DFT results

CaIr4Sn2Sb10 (space group P1), temperature: 300 | Boltzmann equation in r2SCAN+rVV10 | mean lattice thermal conductivity at 300 K by the Boltzmann equation in r2SCAN 1.29 W/(m K) | lattice thermal conductivity in its worst direction at 300 K by the Boltzmann equation in r2SCAN 1.16 W/(m K) | ratio of the best direction's lattice thermal conductivity to the worst's at 300 K by the Boltzmann equation in r2SCAN 1.24 | mean width of the phonons, as a share of their frequency, at 300 K by the Boltzmann equation in r2SCAN 2.46 % | share of the lattice thermal conductivity that is tunnelling between modes at 300 K by the Boltzmann equation in r2SCAN 16.80 %
NaInBi (space group P4/nmm) | r2SCAN+rVV10 | width of the hyperbolic range of photon energy 0.47 eV | chroma C* 3 | lightness L* 73 | redness a* 3 | yellowness b* -1 | least plasma energy over polarisations 1.53 eV
Mn3Co3Ge2Si (space group P-62m), (20-21)-oriented surface | r²SCAN | surface energy 1.63 J/m²
KGaSnP2 (space group P63mc), temperature: 300 | Boltzmann equation in PET-MAD, on a structure that the potential relaxed and DFT didn't | share of the lattice thermal conductivity that is tunnelling between modes at 300 K by the Boltzmann equation in a learned potential 1.03 % | share of the heat-carrying phonons' scattering that is by four-phonon collisions at 300 K by the Boltzmann equation in a learned potential 11.3 % | free path beyond which half of the heat is carried at 300 K by the Boltzmann equation in a learned potential 39.8 nm | lattice thermal conductivity along a at 300 K by the Boltzmann equation in a learned potential 9.28 W/(m K) | lattice thermal conductivity along b at 300 K by the Boltzmann equation in a learned potential 9.28 W/(m K) | lattice thermal conductivity along c at 300 K by the Boltzmann equation in a learned potential 2.43 W/(m K)
Mg4VO5 (space group I4/m) | r2SCAN+DMFT at 600 K with no U on the anions, paramagnetic, at long wavelengths | long-wave refractive index by DMFT 1.79
hexagonal YAlO3 (space group P63/mmc) | HSE06 | computed least direct gap 5.70 eV | computed band gap with spin-orbit coupling 5.35 eV
La5InS4 (space group I4/m) | GGA-PBEsol | volume 26.2 Å³ per atom
Nd2YIn3O9 (space group P63cm) | r2SCAN+rVV10 (remark: 4f moments left out) | magnetic moment 0.00 μB per atom
Zr5SnTe2 (space group I4/mcm) | isotropic Eliashberg theory in r2SCAN | superconducting temperature by isotropic Eliashberg theory in r2SCAN 8.2 K
KCaCrO4F (space group Pna21) | r²SCAN | magnetic moment 0.00 μB per atom
Fe2SiS4 (space group P-42m) | r²SCAN | largest atomic moment 3.15 μB | magnetisation 0.00 T | lead of parallel spins over the best other order -168 meV per magnetic atom
V3N (space group P21), spin-orbit: if heavy | linear response in r2SCAN | electron-phonon coupling λ 0.38